{"formula": "SrNiPtZn2", "sg": "Cmcm", "xc": "AM05", "volume [Å³ per atom]": 18}
{"formula": "ordered In₀.₇₅Al₀.₂₅Sb", "sg": "Pm, #6", "xc": "r²SCAN", "frequency of the lowest Γ-point optical mode (negative values denote imaginary frequencies) [1/cm]": 33.42}